Calculated properties

r2SCAN+D3(BJ) gives Sn₃SeS₅ [No. 146] (-2.25% axial strain along [112̄0] at fixed cross-section) an average nearest-neighbour interatomic distance of 2.556 Å, a d_min(Sn–first shell) of 2.541 Å and a longest Sn bond length in the first coordination shell of 2.679 Å.
LDA gives Sr2AgMg [P4/mmm] a near-Fermi-level density of states (DOS, window half-width ≈ 0.2 eV) of 0.835 states/eV per atom.
SevenNet-0 (machine-learned potential) predicts that SrSnS₃ [No. 167] (fixed BaSnS₃ cell) has a lowest zone-center optical phonon frequency (negative if imaginary) of -81.00 cm-1.
GGA-PBEsol predicts that TaPt [No. 123] has a near-Fermi-level density of states (DOS, window half-width ≈ 0.2 eV) of 0.554 states/eV per atom and a Fermi-surface average of v_F of 6.312 10⁵ m/s.
rVV10 gives GaCl [Cmcm] (+0.8% uniaxial strain along [001]) a lowest zone-center optical phonon frequency (negative if imaginary) of 50.07 cm-1.
GGA-PBEsol gives ZrScRu₂Co₄C₂ [No. 139] a magnetic moment per atom of 0.09 Bohr magnetons per atom.
HSE predicts that wolframite-type nickel molybdate ((010) biaxial strain, ε_∥ = +2%, ε_⊥ = 0) (remark: not the ground state) has a lowest zone-center optical phonon frequency (negative if imaginary) of 78.19 cm-1.
PET-OMat-S (machine-learned potential) gives TaPtZn₂ [No. 99] (remark: without LO-TO splitting) a highest optical phonon frequency at Γ of 196 cm-1.
r²SCAN predicts that Zr₂PdPt₃Al₂ [No. 156] (fixed Zr₂PdNi₃Al₂ cell) has an average nearest-neighbour interatomic distance of 2.544 Å and an avg. NN distance at the Pt site (11 neighbors) of 2.678 Å.
r²SCAN gives ScIn₂N₃ [No. 164] ((0001) plane strained biaxially by -1.5%) a lowest zone-center optical phonon frequency (negative if imaginary) of 112.8 cm-1, an average κ_L at 300 K of 15.14 W/mK, a lattice contribution to the thermal conductivity normal to the c axis at 300 K of 15.89 W/mK, a κ_L along the c axis at 300 K of 13.63 W/mK and an isotopically pure lattice thermal conductivity κ_pure at 300 K, averaged over x, y and z of 15.16 W/mK.
LDA gives germanium monoxide (GeO) [No. 44] (1 GPa) a mean atomic volume of 17.2 Å³/atom.
HSE gives Pb₂CaSbBr₂Cl [No. 123] a second-order elastic constant C33 of 70.96 GPa, a second-order elastic constant C44 of 10.09 GPa, a ν (Hill average) of 0.306, an isotropic aggregate V_P of 3.117 km/s, an isotropic aggregate V_S of 1.647 km/s and a Debye temperature from elastic constants of 168.6 K.